{"compound": "SrMnAs2", "space_group": "I4/mmm", "system": "under 1.5 GPa", "method": "PBEsol", "maximum site-projected spin moment [Bohr magnetons]": 3.000}
{"compound": "NdCuCoP2", "space_group": "I-4m2", "method": "PBEsol", "computed bandgap energy [eV]": 0.0}
{"compound": "AgSnTlS3", "space_group": "Cmcm", "system": "+1.6% isotropic strain within the (001) plane", "method": "PBEsol", "strain energy [meV atom⁻¹]": 1.202, "average in-plane stress (σxx + σyy)/2 (tensile > 0) [GPa]": 0.662}
{"compound": "Rh3Al3Si", "space_group": "R-3m", "method": "r2SCAN", "volume [Å³ per atom]": 14}